{"compound": "α-cristobalite SiO2(101) surface with 4.9 single silanol groups per nm²", "system": "C atom (in a molecule with no bond to the surface; bonded to 3 C and Ru; one of 3 alike) of intact adsorbed (2,4-dimethylpentadienyl)(ethylcyclopentadienyl)ruthenium, surface coverage 0.61 nm⁻²", "method": "HSE06 ΔSCF on r2SCAN+rVV10 geometries", "remark": "its lab check passed, but had no case like this", "carbon 1s ionisation energy referred to the adsorbate-free surface's vacuum level after calibration against a single measured line [eV]": 290.53}